1. initially bare wurtzite ZnO(10-10), then modified (O replaced by 2 F: 0.7 per nm²), recoil ejection of ZnF from the surface, kick along the outward normal to the group ZnF as a whole with ligands that it shared with its neighbours, which has 2 Zn-O, 1 Zn-F and 1 F-Zn bonds to the surface and whose Zn lies 1.36 Å below the highest atom, 1.34 nm² cell at 0 K: r2SCAN average Zn-O bond length to the surface before the kick 1.94 Å, Zn–F internuclear separation for the bond holding it to the surface before the recoil is applied 2.10 Å, F–Zn internuclear separation for the bond holding it to the surface before the recoil is applied 2.08 Å, d(Zn-F) within the group, prior to the kick 1.91 Å, total Bader charge of the group before recoil 0.62 e, atoms-in-molecules (AIM) charge on the kicked Zn before the impulse 1.36 e